crystal; symmetry; case; functional; remark; result
ZrO2; Pca21; interstitial Au; DD-RSH-CAM; "a lower state may be missing; spin-orbit coupling matters here, and is left out; the carriers may be the host's own; less sure for a partly filled d or f shell; the guest may have taken a host atom's site; this method missed its lab check"; "(+1/-1) charge transition level above the VBM 4.10 eV; (+1/-1) charge transition level below the CBM 2.36 eV"
aqueous GeH2(SiH3)-SiH3 + H2F3⁻ reaction (Ge–Si cleavage, SiGe cluster model); -; with 3 extra water molecules treated explicitly, 1 mol L⁻¹ etchant, direct pathway involving no adduct; ωB97M-V/C-PCM//B3LYP-D4; "this method missed its lab check; the change with temperature is unreliable; ωB97M-V's barriers for Ge and SiGe are far above those from measured etch rates"; per-bond log10 TST rate (rate in s⁻¹) for 1 M etchant at T = 80 °C -15.2
Mo native oxide, modeled as a-MoO3 with 4.1 OH/nm²; -; reaction OH* + aniline → NHPh* + H2O, at a gas pressure of 10 Pa, in a 1.46 nm² simulation cell; transition-state theory on rev-vdW-DF2//r²SCAN+rVV10; "this method missed its lab check on sticking probabilities; an electron probably moves on adsorption; an upper limit; one patch of a glass that a learned potential made; the adsorbed molecule is an ion; with estimated vibrations"; "Arrhenius activation energy of the reaction from the adsorbed state at 250 °C 1.15 eV; log10 of the rate constant from the adsorbed state in s⁻¹ at 250 °C 0.8"
amorphous In-Ga-Zn oxide (In:Ga:Zn = 4:2:3); -; "O atom (neighbours In at 2.19 Å (which has 4 O), In at 2.21 Å (5 O), In at 2.26 Å (6 O), In at 2.35 Å (4 O); 2.92 Å from the defect) at an O vacancy (charge +1; the missing O was bonded to 1 In, 1 Ga and 1 Zn; nearest metals In at 1.5 Å, Zn at 2.1 Å, Zn at 2.8 Å, Ga at 3.2 Å and Ga at 3.4 Å)"; HSE06 on r²SCAN geometries; "not checked against measurements; a learned potential made the glass; this form is never the stable one in HSE06"; "contact hyperfine parameter for O-17 -78.2 MHz; principal value of A(¹⁷O) with the smallest magnitude -67.5 MHz; intermediate-magnitude principal component of the oxygen-17 hyperfine interaction -67.6 MHz; principal value of A(¹⁷O) with the largest magnitude -99.4 MHz"
bixbyite indium oxide; #206; Fe_In defect, charge 0, spin 5/2, on the In site with 6 O at a mean 2.19 Å, about C2 symmetry, nucleus: O with 1 Fe at 2.09 Å and 3 In at 2.16 to 2.24 Å, 2.09 Å from the atom with the most spin, mean of 2 alike; PBEsol on HSE06 geometries; -; "isotropic hyperfine parameter a for ¹⁷O -11.5 MHz; anisotropic ¹⁷O hyperfine coupling constant b (A∥ = a + 2b) -2.75 MHz; ¹⁷O quadrupole coupling constant 1.76 MHz; local spin population from Voronoi analysis 0.135 electrons"
MgO (magnesium oxide); -; nearest-neighbor F_O–Na_Mg pair, lowest-energy configuration for each charge state; DD-r²SCAN; not checked against measurements; "V_rel (q = 0) 5.1 Å3; (dE_f/dε_∥)_min over orientations, (001) biaxial strain, tension positive, q = 0 -107 meV/%; maximum dE_f/dε over defect orientations for biaxial tensile strain in the (001) plane, charge state 0 -68 meV/%; rate of change of the formation energy with uniaxial-stress tensile strain along [110], q = 0, lowest value over orientations -50 meV/%; strain sensitivity of the defect formation energy under [110] uniaxial tensile stress, signed maximum over orientations (q = 0) -32 meV/%"
YAG (YAG); #230; Zn_i defect; r2SCAN meta-GGA; -; "nearest-neighbour Zn–O distance, charge state +2 1.82 Å; nearest-neighbour Zn–O distance, charge state +1 1.84 Å; nearest-neighbour Zn–O distance, charge state 0 1.95 Å"
Al3Ti; I4/mmm; free-standing 1.07 nm thick (001) film, D022 structure, 5 atomic layers, both faces Al-terminated, 300 K, current along [010]; RPBE on rescaled r²SCAN geometries; not checked against measurements; "ballistic conductance per unit width at E − EF = -0.2 eV 5.74 G₀/nm; ballistic conductance per unit width at E − EF = -0.1 eV 5.73 G₀/nm; ballistic conductance per unit width at E − EF = +0.1 eV 5.10 G₀/nm; ballistic conductance per unit width at E − EF = +0.2 eV 5.25 G₀/nm"
amorphous InGaZnO_x (In/Ga/Zn molar ratio 1/1/2); -; In atom (bonded to 5 O at 2.04 to 2.30 Å), defect-free, melt-quenched sample 4; r²SCAN with semicore states; "such values missed their lab check, which had only other elements; a learned potential made the glass"; ¹¹⁵In quadrupolar coupling constant C_Q 363 MHz
the gas-phase reaction Si(OEt)4 → Si(OH)(OEt)3 + C2H4; -; -; r²SCAN-D4//PBE0-D3(BJ); not checked against measurements; enthalpy of activation, ΔH‡, at T = 298 K for one step 242.7 kJ/mol
cubic boron phosphide; -; N_i defect; HSE06 hybrid DFT; -; "nearest-neighbour N–B distance, charge state +1 1.40 Å; nearest-neighbour N–B distance, charge state -1 1.39 Å"
vacant O site near the boundary between non-crystalline Al2O3 and non-crystalline InGaZnO4; -; site with 1 Ga and 2 In neighbors in amorphous InGaZnO4, 1.5 Å away from interface 1, electron chemical potential at the a-InGaZnO4 VBM, with respect to O2 molecules; HSE06 hybrid DFT; "one site in one model; a nearby site is lower; a lower state of another sort isn't counted; a lower structure may be missing; not checked against measurements"; formation energy (q = +2) -1.86 eV
gaseous Cu(nacnac)(NH3); -; name: ammine(N,N'-dimethyl-2,4-pentanediiminato)copper; r²SCAN-D4//ωB97X-D3(BJ); "not checked against measurements; the ion is at best metastable"; vertical photodetachment energy of the anion (loosely associated fragments) 0.58 eV
P4mm BaTiO3(001) slab between two SrO-terminated SrRuO3(001) electrodes held at the same potential; -; 17 cation planes thick, ending in TiO2, cubic perovskite SrRuO3 strained to fit the film, abrupt single-domain model, with Zr in place of all the outermost cations at its top interface, polarized away from the top interface; RPBE on r²SCAN+rVV10 geometries; "not checked against measurements; a band edge is near the Fermi level in r2SCAN+rVV10, so carriers may spill into the film"; shift in the top-electrode electron injection barrier, referenced to the stoichiometric interface -0.20 eV
bare amorphous InGaZnO4; -; O atom (bonded to C and Si, and to Zn of the surface) of intact adsorbed Si(OEt)4, coverage 0.86 per nm²; r²SCAN ΔSCF on r²SCAN+rVV10 geometries; "not checked against measurements; one small patch, and a learned potential made the glass; at best metastable, as a reacted form is lower"; "O 1s BE shift from O bonded to C and Si in TEOS vapor 0.71 eV; initial-state part of the O 1s shift (relative to O bonded to C and Si in gaseous Si(OEt)4) 2.14 eV; final-state (screening) part of the O 1s shift (relative to O bonded to C and Si in gaseous Si(OEt)4) -1.43 eV"
H2O2 adsorbed on bare C54-TiSi2(001); -; coverage 0.64 per nm², reacted: split into OH (on Ti) and OH (on Si and Ti), 1 O-O bond opened; r²SCAN+rVV10; "not checked against measurements; the thin slab distorts; the surface is metastable, as it has a lower form; other products may be lower"; adsorption energy of the reacted state relative to the gas-phase molecule (negative if exothermic) -6.66 eV
gas-phase dissociation CoCl2(OMe2) → CoCl(OMe2) + Cl; -; -; B2GP-PLYP-D3(BJ)//ωB97X-D3(BJ); "not checked against measurements; spin-contaminated"; 0 K bond dissociation energy 3.66 eV
the gas-phase dissociation CFBr3 → CBr3 + F; -; -; CCSD(T)//ωB97X-D3(BJ); not checked against measurements; 0 K bond dissociation energy 4.40 eV
SiGe cluster model Si(GeH3)2(OH)-H undergoing Si-H oxidation by H2O2 in water; -; 3 extra explicit H2O, [etchant] = 1 M, multistep oxidation pathway; r²SCAN-D4/SMD//B3LYP-D4; this method missed its lab check; "free energy of the pre-reaction complex with respect to the isolated reactants at 25 °C 16.9 kJ/mol; free energy of the adduct intermediate relative to the isolated reactants at 25 °C 67.3 kJ/mol; ΔG(25 °C) for separated reactants → TS2 (Si–H and O–O cleavage with H–O formation and H transfer) 71.2 kJ/mol; G(product complex) − G(separated reactants) at 25 °C -421.5 kJ/mol"
hydrogenated a-Si containing 10 atomic percent hydrogen (represented by H12Si108); -; one CH4 molecule, lowest-energy site in one cell, centered 2.09 Å from the nearest atom of the pristine glass, shortest H–H contact 2.06 Å; rev-vdW-DF2 on r²SCAN+rVV10 geometries; "not checked against measurements; a learned potential made the glass"; gas insertion energy E_ins (w.r.t. the free gas, negative for binding) 0.24 eV
a free-standing (010) film of 6 cation layers cut from monoclinic (P21/c) HfO2; -; with 2 × (O added as a peroxide) on each face per 26 Å² cell; r²SCAN on r²SCAN+rVV10 geometries; not checked against measurements; "surface energy γ (mean of both faces, relative to the crystal and free O2 at 0 K) 1.65 J m-2; energy with respect to the bulk monoclinic (P21/c) phase and isolated O2 at 0 K 453.1 meV per cation; peroxide formation energy per added O, referenced to the clean slab and O2 (negative = exothermic) 0.074 eV; size of the vacuum-level shift from one face to the other 0.01 eV"
Nb(110) with one Nb atom 2.2 Å below the surface replaced by C; -; C displaced from the lattice site after relaxation; r²SCAN+rVV10 on rescaled rev-vdW-DF2 geometries; "the same calculation in rev-vdW-DF2 missed its lab check on pure metals; metastable, as a structure with a displaced host atom lies over 1 eV lower"; "C-on-Nb formation energy E_form (chemical potentials: gas-phase CH4 − 2 H2 for C, elemental solid for Nb) 3.14 eV; segregation energy relative to the equivalent site 4.6 Å below the surface (negative if this site is favored) 0.01 eV"
NiSi; Pnma; Co on Ni's site; r2SCAN meta-GGA; -; "point-defect relaxation volume from a 192-site supercell calculation -1.0 Å3; shortest defect–Si distance 2.24 Å; QTAIM charge of the Co defect atom -0.60 e"
NiAl (CsCl prototype), Σ3 (112)[1-10] symmetric tilt grain boundary, Ta on Ni site; -; area per solute atom of 0.80 nm²; r2SCAN meta-GGA; not checked against measurements; "free-surface minus interface segregation energy per solute atom (Rice-Wang, negative = embrittling), with the most stable site on either fracture surface -0.27 eV; ΔW_sep (solute at its lowest-energy fracture-surface site) -0.05 J m-2; free surface segregation energy E_seg (bulk NiAl substitutional reference, solute in its lowest-energy site on either fracture surface, exothermic negative) -1.22 eV"